{"compound": "AlGaN (56.25% Al)/GaN heterostructure grown on GaN(0001)", "method": "HSE06 + SOC", "remark": "this method failed a lab check: barrier for holes", "valence band step from the second layer to the first layer [eV]": -0.347}
{"compound": "AgTaO3/BaSn0.25Ge0.75O3 heterostructure grown on BaSn0.25Ge0.75O3(001)", "method": "a dielectric-dependent hybrid + SOC", "valence band step from the second layer to the first layer [eV]": 0.313, "calculated E_g(first layer) [eV]": 3.252, "calculated E_g(second layer) [eV]": 1.436}
{"compound": "β-AlIn0.25Ga0.75O3/β-Ga2O3 heterostructure grown on β-Ga2O3(010)", "method": "a dielectric-dependent hybrid + SOC", "remark": "this method failed a lab check: barrier for holes", "valence band step from the second layer to the first layer [eV]": -0.069}
{"compound": "Zn0.0625Cd0.9375S0.0625Se0.9375/InGaSb (18.75% In) heterostructure grown on AlSb(110)", "method": "HSE06 + SOC", "valence band step from the second layer to the first layer [eV]": -1.477, "calculated E_g(first layer) [eV]": 1.345, "calculated E_g(second layer) [eV]": 0.398}